{"compound": "substitutionally Hf-doped MgZnO₂ (Pmc21, 6.25% of Mg sites, 1.3×10²¹ cm⁻³)", "system": "chemically ordered alloy, periodic neutral impurities, r2SCAN lattice of the undoped host, spin-orbit coupling neglected", "method": "HSE06 on r2SCAN geometries", "remark": "not checked against measurements", "relative band velocity at EF (doped/undoped, with the dopant-array band-folding correction)": 1.04, "retained spectral weight (unfolded band, Fermi surface) [%]": 87, "Hf band character at EF [%]": 3.3, "band weight on replaced host atom (undoped, at FS) [%]": 0.6}
{"compound": "Si_In-substituted γ-InSe (R3m) at an Si fraction of 2% on the In site, 3.4×10²⁰ cm⁻³", "system": "bulk van der Waals crystal, ordered neutral dopants on the site next to 3 Se and 1 In in the layer's lower half along z, lattice fixed at undoped-host r2SCAN+rVV10 values, 3m site, without spin-orbit coupling", "method": "r2SCAN on r2SCAN+rVV10 geometries", "remark": "not checked against measurements; another form is close in energy, and other methods may prefer it", "relative band velocity at EF (doped/undoped, with the dopant-array band-folding correction)": 0.93, "retained spectral weight (unfolded band, Fermi surface) [%]": 92, "Si band character at EF [%]": 3.5, "band weight on replaced host atom (undoped, at FS) [%]": 1.5}
{"compound": "2H-WS2 (P63/mmc) with Te on 6.25% of the S sites (2.3×10²¹ cm⁻³)", "system": "bulk layered crystal, periodic array of neutral dopants, at the undoped r2SCAN+rVV10 lattice, no spin-orbit coupling", "method": "TASK on r2SCAN+rVV10 geometries", "remark": "not checked against measurements", "v_doped/v_undoped (conduction band velocity, supercell folding corrected, at the filling level for one electron per dopant)": 1.13, "spectral weight of the unfolded conduction band at the level corresponding to one electron per dopant [%]": 81, "Te character of the conduction band at the Fermi level corresponding to one electron per dopant [%]": 2.4, "conduction-band character from the original atom on the dopant site before substitution, at the one-electron-per-dopant Fermi level [%]": 2.6}
{"compound": "BP (F-43m) with Ge replacing 1.56% of the B atoms (6.7×10²⁰ cm⁻³)", "system": "non-SOC calculation, ordered array of neutral impurities, host at its undoped r2SCAN lattice constants", "method": "TASK on r2SCAN geometries", "remark": "not checked against measurements", "relative band velocity at EF (doped/undoped, with the dopant-array band-folding correction)": 1.01, "retained spectral weight (unfolded band, Fermi surface) [%]": 87, "Ge band character at EF [%]": 4.2, "band weight on replaced host atom (undoped, at FS) [%]": 0.6}
{"compound": "hexagonal ZnO (P63mc) with V substituting for 2.78% of the Zn atoms (1.2×10²¹ cm⁻³)", "system": "non-SOC calculation, ordered array of neutral impurities, host at its undoped r2SCAN lattice constants", "method": "DFT (r2SCAN)", "remark": "not checked against measurements", "relative band velocity at EF (doped/undoped, with the dopant-array band-folding correction)": 0.98, "retained spectral weight (unfolded band, Fermi surface) [%]": 96, "V band character at EF [%]": 2.5, "band weight on replaced host atom (undoped, at FS) [%]": 1.2}
{"compound": "SiGe (F-43m) with Be on 3.12% of the Ge sites (7.3×10²⁰ cm⁻³)", "system": "ordered alloy, periodic array of neutral dopants, at the undoped r2SCAN lattice, no spin-orbit coupling", "method": "DFT (r2SCAN)", "remark": "not checked against measurements", "relative band velocity at EF (doped/undoped, with the dopant-array band-folding correction)": 0.99, "retained spectral weight (unfolded band, Fermi surface) [%]": 86, "Be band character at EF [%]": 4.7, "band weight on replaced host atom (undoped, at FS) [%]": 1.9}
{"compound": "InGaZnO4 (R3m) with F on 1% of the O sites (4.9×10²⁰ cm⁻³)", "system": "crystal with Ga and Zn in separate layers, periodic array of neutral dopants, site beside 1 Ga and 3 Zn, at the undoped r2SCAN lattice, site symmetry 3m, no spin-orbit coupling", "method": "DFT (r2SCAN)", "remark": "not checked against measurements; another form is close in energy, and other methods may prefer it", "relative band velocity at EF (doped/undoped, with the dopant-array band-folding correction)": 1, "retained spectral weight (unfolded band, Fermi surface) [%]": 99, "F band character at EF [%]": 0.3, "band weight on replaced host atom (undoped, at FS) [%]": 0.5}
{"compound": "ZnTe (F-43m) with Br replacing 3.12% of the Te atoms (5.6×10²⁰ cm⁻³)", "system": "regular array of uncharged dopant atoms, r2SCAN+rVV10-optimized cell of the undoped host, spin-orbit effects omitted", "method": "LAK on r2SCAN geometries", "remark": "not checked against measurements", "relative band velocity at EF (doped/undoped, with the dopant-array band-folding correction)": 1, "retained spectral weight (unfolded band, Fermi surface) [%]": 96, "Br band character at EF [%]": 3.5, "band weight on replaced host atom (undoped, at FS) [%]": 1.4}
{"compound": "Sn-doped rutile GeO₂ (P42/mnm) with 4.17% of the Ge sites substituted (1.5×10²¹ cm⁻³)", "system": "non-SOC calculation, ordered array of neutral impurities, host at its undoped r2SCAN lattice constants", "method": "LAK on r2SCAN geometries", "remark": "not checked against measurements", "v_doped/v_undoped (conduction band velocity, supercell folding corrected, at the filling level for one electron per dopant)": 0.99, "spectral weight of the unfolded conduction band at the level corresponding to one electron per dopant [%]": 99, "Sn character of the conduction band at the Fermi level corresponding to one electron per dopant [%]": 1.4, "conduction-band character from the original atom on the dopant site before substitution, at the one-electron-per-dopant Fermi level [%]": 2.4}
{"compound": "P-substituted In₂O₃ (Ia-3, 6.25% of the In sublattice, dopant concentration 1.9×10²¹ cm⁻³)", "system": "periodic supercell, dopant charge state q = 0, site next to 6 O, undoped r2SCAN cell parameters, site point group 2, SOC not included", "method": "DFT (r2SCAN)", "remark": "not checked against measurements; the host is distorted throughout the cell", "relative band velocity at EF (doped/undoped, with the dopant-array band-folding correction)": 0.97, "retained spectral weight (unfolded band, Fermi surface) [%]": 73, "P band character at EF [%]": 0.8, "band weight on replaced host atom (undoped, at FS) [%]": 3.3}
{"compound": "beryllium-doped Si₃Ge (P-4m2) containing 7.5×10²⁰ cm⁻³ of substitutional Be_Si (2.08% of that sublattice)", "system": "chemically ordered alloy, neutral supercell dopants, site coordinated by 2 Si + 2 Ge, host r2SCAN lattice constants, mm2 site symmetry, SOC neglected", "method": "LAK on r2SCAN geometries", "remark": "not checked against measurements; another form is close in energy, and other methods may prefer it", "relative band velocity at EF (doped/undoped, with the dopant-array band-folding correction)": 0.94, "retained spectral weight (unfolded band, Fermi surface) [%]": 79, "Be band character at EF [%]": 6.0, "band weight on replaced host atom (undoped, at FS) [%]": 1.4}
{"compound": "InAs (F-43m) with Ga replacing 1.56% of the In atoms (2.8×10²⁰ cm⁻³)", "system": "regular array of uncharged dopant atoms, r2SCAN+rVV10-optimized cell of the undoped host, spin-orbit effects omitted", "method": "LAK on r2SCAN geometries", "remark": "not checked against measurements", "v_doped/v_undoped (conduction band velocity, supercell folding corrected, at the filling level for one electron per dopant)": 1, "spectral weight of the unfolded conduction band at the level corresponding to one electron per dopant [%]": 99, "Ga character of the conduction band at the Fermi level corresponding to one electron per dopant [%]": 1.9, "conduction-band character from the original atom on the dopant site before substitution, at the one-electron-per-dopant Fermi level [%]": 0.9}